Simulation summary

DFT-r2SCAN gives La_Ti in SiTi (Pnma) (chemical-potential range limited by precipitation of the pure elements or by vacancies forming spontaneously, without other compounds as competing phases) (remark: not checked against measurements) a solution energy (Ti-rich, La from bulk La) of 3.41 eV and a solution energy (Si-rich, La from bulk La) of 1.80 eV.